DFT results

Compound, Symmetry, System, Method, Remark, Isotropic ¹³⁹La hyperfine coupling a [MHz], Axial ¹³⁹La hyperfine coupling b (A∥ = a + 2b) [MHz]
monoclinic hafnium oxide, P2_1/c, "pair made of an oxygen vacancy defect and lanthanum on the hafnium site, charge +2, spin 1/2, on the O site with 3 Hf at a mean 2.08 Å, about C1 symmetry, nucleus: La with 8 O at 2.22 to 3.26 Å, part of the defect, 3.26 Å from the atom with the most spin", PBEsol on HSE06 geometries, the isotropic part lacks core polarization, -7.46, 2.02
hexagonal lanthanum oxide, -, "pair made of a native oxygen interstitial and a hydrogen interstitial defect, charge 0, spin 1/2, about Cs symmetry, nucleus: La with 7 O at 2.32 to 2.68 Å, 2.32 Å from the atom with the most spin", DFT-HSE06, this charge is never the stable one; the isotropic part lacks core polarization, 168, 20.7